Within evGW0, Na2TiO3 (space group C2/m) is found to have a computed band gap of 5.94 eV.

KB$_{2}$PO$_{6}$ (space group Pna2$_{1}$, No. 33) was studied in r²SCAN+rVV10, where its computed band gap equals 6.14 eV.